GGA-PBEsol run on PtAuAg2 in R3m finished: unit-cell edge length a = 2.812 Å, unit-cell parameter c = 28.34 Å, mass per unit volume = 15.61 g/cm3, nearest-neighbor distance averaged over all atoms = 2.812 Å
HISS+SOC run on PbHfSr4O8 in P2/m, #10 finished: cell volume per atom = 15.0 Å³ per atom
GGA-PBEsol run on GaAsS4 in I-4, #82 finished: computed lowest direct band-gap energy E_dir = 1.957 eV
HSEsol run on In3Zn3Co3Zr2Hf in Imm2, #44, biaxial ε∥ = +1.5%, (001) plane finished: energy relative to the unstrained structure = 2.493 meV per atom, mean in-plane stress (negative in compression) = 1.718 GPa
SevenNet-l3i5 (machine-learned potential) run on La3YSc4Sb4 in I4mm finished: transverse sound velocity vt of the polycrystalline aggregate = 2.011 km/s, Debye temperature (elastic) = 220.7 K
GGA-PBEsol run on lanthanum lutetium oxide in Pnma, #62, (001) plane strained biaxially by +2%, remaining dimensions unchanged finished: softest optical mode frequency at q = 0 (negative if unstable) = 71.63 cm^-1, relative permittivity εr (electronic contribution, averaged over directions) = 4.734, orientationally averaged refractive index in the long-wavelength limit = 2.176
MACE-MPA-0 (machine-learned potential) run on InNbTiHf in P4mm, #99 finished: bulk modulus = 109 GPa
MACE-MPA-0 (machine-learned potential) run on Ni2YbSi2 in I4/mmm, #139, biaxial ε∥ = -1.5%, (100) plane finished: softest optical mode frequency at q = 0 (negative if unstable) = 135.0 cm^-1
r²SCAN+D4 run on MgCd4O5 in I-4 finished: mh* (harmonic average over directions) = 0.483 mₑ
HSE06 run on AgBiF4 in I41/amd, +0.8% biaxial strain in the (001) plane (remark: without LO-TO splitting) finished: highest Γ-point phonon frequency = 417 cm^-1
r²SCAN run on LiCsGeF6 in P312, #149 finished: softest optical mode frequency at q = 0 (negative if unstable) = 50.40 cm^-1
LMBJ run on Cu2CaO4 in I41/a, #88 finished: computed lowest direct band-gap energy E_dir = 1.807 eV